Computed values

Formula, Space group, Case, Method, Remark, Result
bare amorphous Al2O3, -, "N atom (bonded to 2 H and C, and to Al of the surface) of intact adsorbed aniline, coverage 0.90 per nm²", r²SCAN on r²SCAN+rVV10 geometries, "one small patch, and a learned potential made the glass", N Bader charge (ground state) -1.31 e; atoms-in-molecules (AIM) charge on N with the core vacancy present and its charge counted -1.32 e; extra electrons in the adsorbate's Bader volumes with the core hole relative to the ground state (overestimate of charge transfer) 0.11
gaseous Se(NHtBu), -, name: (tert-butylamido)selenium, ωB97M-V//ωB97X-D3(BJ), not checked against measurements, adiabatic ionization potential 7.77 eV
Cu, No. 225, "Co_Cu–Mn_Cu defect pair, supercell of 108 sites, pair 2.56 Å apart on sites 2.53 Å apart with 4 host neighbours in common, moments aligned parallel", DFT-r2SCAN, a lower filling of the d orbitals may be missing, magnetic moment on the Co atom 1.87 Bohr magnetons; magnetic moment on the Mn atom 3.88 Bohr magnetons
atomic N at the stepped Mo(321) surface, -, "most favorable site of the most weakly adsorbed atom at a surface coverage of 10.8 N atoms per nm² (6 per supercell), the rest left on the surface", rev-vdW-DF2, -, "N vib. freq. (fixed host, min. of 3 modes) 380 1/cm; vibrational wavenumber of N in the frozen host (intermediate mode of three) 507 1/cm; frequency ν of the stiffest of the three localized N modes with the host held fixed 719 1/cm"
Si3N4/Al0.25Ga0.75N structure with polar interfaces, -, Ga atom (bonded to 3 N at 2.01 to 2.03 Å; 1.8 Å from the defect's centre; 5.8 Å into the Al0.25Ga0.75N from the interface at the metal face (0001) of Al0.25Ga0.75N) at an N vacancy (charge 0; spin moment 1 μB; 5.8 Å into the Al0.25Ga0.75N from the interface at the N face (000-1) of Al0.25Ga0.75N) in a stack, PBEsol ΔSCF on HSE06 geometries, atoms' shifts narrowly missed their lab check; one small model of the interface; the mean of any spin-split line, ΔBE(Ga 2p) vs. the interior average of defect-free Al0.25Ga0.75N -0.61 eV
GeTe, No. 160, "polar rhombohedral structure, shear along [-12-10] on (0001), other stresses fully relaxed", RPBE, -, true shear stress τ at γ = 1.4% 0.17 GPa; true shear stress τ at γ = 3.5% 0.43 GPa; true shear stress τ at γ = 5.2% 0.56 GPa; true shear stress τ at γ = 6.1% 0.62 GPa; true shear stress τ at γ = 7% 0.65 GPa
(111) surface of iridium with 25% of its fcc hollows occupied by oxygen in a 2×2 superstructure, -, "surface Ir atom (bonded to H and 9 Ir; 1.2 Å below the adsorbate-free surface's top heavy atom) beside intact adsorbed SiH3(NEt2), areal coverage of 0.98 per square nanometer", r²SCAN ΔSCF on r²SCAN+rVV10 geometries, "its lab check passed, but had no case like this; at best metastable, as a reacted form is lower", "Ir 4f7/2 binding energy (referenced to the Fermi level, calibrated to one measured line) 60.32 eV; Ir 4f7/2 relative binding energy (substrate line set to zero) -0.49 eV; Ir 4f7/2 CLS in the initial-state approximation, relative to the substrate peak -0.56 eV; final-state contribution to the Ir 4f7/2 core-level shift relative to the substrate peak 0.07 eV"
"InAs(110) surface, no adsorbates or surface termination groups", -, "reaction MeOH → OMe* + H* (dissociative adsorption), periodic surface cell, 1.57 nm²", r²SCAN+rVV10, this method missed its lab check on barriers, energy barrier measured from the adsorbed state 1.56 eV; ΔETS with reactants at infinite separation as reference 0.64 eV; reverse reaction barrier 0.46 eV
baddeleyite (ZrO2), -, "Se-for-O substitution (SeO), charge -1, spin 1/2, on the O site with 3 Zr at a mean 2.09 Å, about C1 symmetry, nucleus: O with 4 Zr at 2.15 to 2.27 Å, 2.27 Å from the atom with the most spin", PBEsol on HSE06 geometries, -, ¹⁷O isotropic hyperfine coupling constant 1.81 MHz; anisotropic ¹⁷O hyperfine coupling constant b (A∥ = a + 2b) -1.87 MHz; ¹⁷O quadrupole coupling constant -0.83 MHz; ∫(ρ↑ − ρ↓) dV over the atom's Voronoi cell 0.023 electrons
otherwise Cl-covered Ge(001)-2×1, -, "reaction SiCl4(g) → SiCl3* + Cl* (dissociative adsorption) at the two atoms of one dimer (bare Ge and bare Ge), 2.56 nm² cell", r²SCAN+rVV10, -, Si-Ge internuclear distance across the new bond in the optimized product structure 2.39 Å; Cl-Ge internuclear distance across the new bond in the optimized product structure 2.16 Å
gas-phase insertion SiH(N(CH3)2)3 + SiF2 → CH3N(CH3)Si(N(CH3)2)(SiHF2)N(CH3)CH3, -, -, transition-state theory with Eckart tunneling on ωB97M-V//ωB97X-D3(BJ), this method missed its lab check on rates; may be far slower at low pressure, "log10 k at 100 °C (high-pressure limit, k in cm³ molecule⁻¹ s⁻¹) -26.8; log10 k at 200 °C (high-pressure limit, k in cm³ molecule⁻¹ s⁻¹) -24.3; log10 k at 300 °C (high-pressure limit, k in cm³ molecule⁻¹ s⁻¹) -22.6; log10 k at 400 °C (high-pressure limit, k in cm³ molecule⁻¹ s⁻¹) -21.4"
ordered Hf0.5Zr0.5O2, No. 7, "pair made of a La-for-Hf substitution and a Ta-for-Hf substitution (LaHf–TaHf), polar orthorhombic phase, Hf and Zr in alternate (001) planes, charge -1, spin 1/2, about C1 symmetry, nucleus: Hf with 7 O at 2.04 to 2.27 Å, 5.11 Å from the atom with the most spin", DFT-HSE06, hardly checked against measurements for such a metal; the isotropic part lacks core polarization, ¹⁷⁷Hf isotropic hyperfine parameter a_iso 1.11 MHz; axial part (A∥ − A_iso)/2 of the ¹⁷⁷Hf hyperfine tensor 0.03 MHz